First-principles data

Formula; Space group; Case; Functional; Remark; Result
H-covered 4H-SiC(0001); -; neutral N atom on C's site, 0.98 nm² cell; RPBE//r2SCAN+rVV10; r2SCAN+rVV10 missed its lab check; "E_seg(6→2), negative = favourable -0.07 eV; segregation energy to the 4th atomic layer from the 6th (negative = energetically favored) 0.07 eV"
antipolar orthorhombic Hf0.5Zr0.5O2 (space group Pbca) in which lanthanum and aluminum substitute for 6.25% and 6.25% of the cations, respectively, and 3.12% of the oxygen sites are left empty to compensate; -; zero pressure, one Hf14Zr14La2Al2O62 SQS; HSE06 on r2SCAN+rVV10 geometries; "not checked against measurements; the polar phase is strongly distorted"; energy above the polar orthorhombic phase (Pca2_1) 2.8 meV per formula unit
Cl_O defect in a-In-Ga-O (In/Ga = 1/1); -; charge +1, as a chloride ion, with Cl bonded to Ga at 2.37 Å, In at 2.51 Å, In at 2.57 Å; r2SCAN; a learned potential made the glass; "highest local vibrational mode frequency of the defect (harmonic, frozen host) 295 cm⁻¹; net Bader charge of that chlorine atom -0.62 e"
initially bare amorphous InGaZnO4 surface at an adsorbed HF coverage of 7.7 nm⁻²; -; removal of one surface atom as InF3(g), cell area 1.16 nm²; RPBE//r2SCAN+rVV10; "not checked against measurements; a rebuilt layer, which a real surface needn't reach; an upper bound; one patch of a glass that a learned potential made"; energy required for removal at the least strongly held site found, any ligands being taken from the surface 2.40 eV
bare monoclinic HfO2(001); -; etch step ClF3(g) → ClF (near the surface, with no covalent bond to it) + F (on 1 Hf and 1 O) + F (on 2 Hf) (ClF3 breaking its Cl-F bond), 1.06 nm² cell; HSE06-D3(BJ)//r2SCAN+rVV10; "not checked against measurements; the surface is metastable, as it has a lower form"; E(product) − E(separated reactants) -2.50 eV
aqueous reaction Si(NH2)2(OH)-NH2 + F⁻ (Si–N cleavage, SiN_x cluster model); -; 1 M etchant, 3 more waters treated explicitly, associative channel; ωB97M-V/SMD//B3LYP-D4; this method missed its lab check; "reactant complex (RC) electronic energy relative to infinitely separated reactants -50.9 kJ/mol; relative electronic energy of TS1 (Si–F bond forming, separated reactants = 0) -15.2 kJ/mol; first-intermediate (adduct) electronic energy relative to the free reactants -39.8 kJ/mol; electronic energy change from the isolated reactants to transition state 2 (hydrogen transfer) -21.5 kJ/mol; electronic energy of the second intermediate (adduct) relative to the isolated reactants -43.7 kJ/mol; electronic energy of transition state 3, where the silicon–nitrogen bond breaks and hydrogen is transferred, relative to infinitely separated reactants -23.7 kJ/mol"
hexagonal Ta5N6; #193; copper dopant on a nitrogen site; RPBE on r2SCAN geometries; not checked against measurements; E_sol(Cu) vs. bulk Cu and N2 3.15 eV
the gas-phase dissociative ionization e⁻ + SiMe2(OSiMe3) → SiMe(OSiMe3) + CH3⁺ + 2 e⁻; -; -; ωB97M-V//ωB97X-D3(BJ); not checked against measurements; thermochemical reaction threshold ΔE(0 K) 11.92 eV